* SnGe5N8 in Pm, neutral Cu interstitial, 28-atom cell: DFT-r2SCAN largest shift of a host atom 0.647 Å